Compound & Space group & System & Theory & Result \\
\hline
HfSi5C4Ge2 & Pmm2 & +0.8% biaxial strain in the (100) plane & PBE & longest Ge–neighbour distance in the first coordination sphere 2.421 Å; lattice strain perpendicular to the (100) planes -0.477 % \\
ordered GeS$_{0.5}$Te$_{0.5}$ & Cm, No. 8 & ε$_{biax}$ = -3% in the (100) plane & PBEsol & longest Ge–neighbour distance in the first coordination sphere 3.103 Å; lattice strain perpendicular to the (100) planes 3.486 % \\
SnGeSi$_2$O$_8$ & Pm, No. 6 & at a pressure of 2.5 GPa & PBE & longest Ge–neighbour distance in the first coordination sphere 1.933 Å; volumetric strain -1.097 % \\